Computed values

amorphous HfO₂ with 6.7×10¹⁴ OH/cm², tetrakis(dimethylamido)hafnium adsorbed on a full inhibitor layer of (dimethylamino)dimethyl(3,3,3-trifluoropropyl)silane (bound by SiMe2(C2H4CF3)(NMe2) + H* → SiC5H10F3* + C2H7N; 1.7 per nm²), less one molecule per cell,, 1.19 nm² supercell / ωB97M-V//r2SCAN+rVV10 (remark: not checked against measurements; one patch of a glass that a learned potential made) / adsorption energy for molecular (undissociated) adsorption, negative if favourable -1.41 eV